- Sr2Ga3Si (#187): DFT-r2SCAN ⟨V_Bader⟩(Sr) 20.5 Å^3, ⟨V_Bader⟩(Ga) 26.2 Å^3, ⟨V_Bader⟩(Si) 29.1 Å^3
- TiFe2Pd8 (#12): DFT-r2SCAN ⟨V_Bader⟩(Ti) 9.5 Å^3, ⟨V_Bader⟩(Fe) 10.8 Å^3, ⟨V_Bader⟩(Pd) 16.1 Å^3
- ThTeS (#62): r2SCAN+rVV10 ⟨V_Bader⟩(Th) 21.2 Å^3, ⟨V_Bader⟩(Te) 34.1 Å^3, ⟨V_Bader⟩(S) 23.6 Å^3
- C5H8LiNO4 (#19): r2SCAN+rVV10 ⟨V_Bader⟩(Li) 3.0 Å^3, ⟨V_Bader⟩(C) 7.0 Å^3, ⟨V_Bader⟩(O) 17.3 Å^3, ⟨V_Bader⟩(N) 14.0 Å^3, ⟨V_Bader⟩(H) 4.6 Å^3
- Ba2LaPaO6 (#14): DFT-r2SCAN ⟨V_Bader⟩(Ba) 24.6 Å^3, ⟨V_Bader⟩(La) 18.5 Å^3, ⟨V_Bader⟩(Pa) 15.6 Å^3, ⟨V_Bader⟩(O) 15.9 Å^3
- ordered Ba0.8Ca0.2F2 (#87): DFT-r2SCAN ⟨V_Bader⟩(Ba) 23.9 Å^3, ⟨V_Bader⟩(Ca) 12.4 Å^3, ⟨V_Bader⟩(F) 16.1 Å^3
- Rb8CmO6 (#2): r2SCAN+rVV10 ⟨V_Bader⟩(Rb) 25.3 Å^3, average QTAIM atomic volume of Cm 17.0 Å^3, ⟨V_Bader⟩(O) 18.2 Å^3
- Pd7InAs2 (#139): DFT-r2SCAN ⟨V_Bader⟩(Pd) 17.1 Å^3, ⟨V_Bader⟩(In) 15.0 Å^3, ⟨V_Bader⟩(As) 14.8 Å^3
- C5H8N2O4S (#14): r2SCAN+rVV10 ⟨V_Bader⟩(C) 10.0 Å^3, ⟨V_Bader⟩(H) 4.3 Å^3, ⟨V_Bader⟩(O) 16.5 Å^3, ⟨V_Bader⟩(N) 15.0 Å^3, ⟨V_Bader⟩(S) 3.6 Å^3
- Nb12GaSn3 (#47): DFT-r2SCAN ⟨V_Bader⟩(Nb) 17.4 Å^3, ⟨V_Bader⟩(Ga) 17.6 Å^3, ⟨V_Bader⟩(Sn) 22.3 Å^3
- LaPd3Ga4 (P4/mmm): DFT-r2SCAN ⟨V_Bader⟩(La) 22.4 Å^3, ⟨V_Bader⟩(Pd) 21.7 Å^3, ⟨V_Bader⟩(Ga) 15.9 Å^3
- Ca3Tl2Pb (#65): DFT-r2SCAN ⟨V_Bader⟩(Ca) 15.7 Å^3, ⟨V_Bader⟩(Tl) 41.2 Å^3, ⟨V_Bader⟩(Pb) 45.2 Å^3
- RuIr5 (#65): DFT-r2SCAN ⟨V_Bader⟩(Ru) 12.4 Å^3, ⟨V_Bader⟩(Ir) 14.4 Å^3
- SrPuN2 (#166): DFT-r2SCAN ⟨V_Bader⟩(Sr) 17.3 Å^3, ⟨V_Bader⟩(Pu) 17.4 Å^3, ⟨V_Bader⟩(N) 15.7 Å^3
- NbTeS4 (#2): r2SCAN+rVV10 ⟨V_Bader⟩(Nb) 12.1 Å^3, ⟨V_Bader⟩(Te) 32.3 Å^3, ⟨V_Bader⟩(S) 24.8 Å^3
- ordered SrSn0.5Ge0.5 (#38): DFT-r2SCAN ⟨V_Bader⟩(Sr) 22.2 Å^3, ⟨V_Bader⟩(Sn) 43.3 Å^3, ⟨V_Bader⟩(Ge) 39.8 Å^3